First-principles data

crystal	symmetry	method	mean bond length at the As site for 8-fold coordination [Å]
Ba6Au3Sb2As	Immm	DFT-HSE06	3.467
Ba6Au3SbAs2	Immm	DFT-HSE06	3.465